{"formula": "InBPSb", "sg": "#156", "xc": "GW (G₀W₀@HSE06)", "calculated energy band gap [eV]": 1.03}
{"formula": "YLuLa2O6", "sg": "#164", "xc": "SG4", "polycrystalline shear modulus in the Voigt-Reuss-Hill approximation [GPa]": 31.55, "E_Hill [GPa]": 86.27, "elastic stiffness coefficient c11 [GPa]": 170.1, "elastic stiffness coefficient c12 [GPa]": 118.4, "elastic stiffness coefficient c13 [GPa]": 66.63}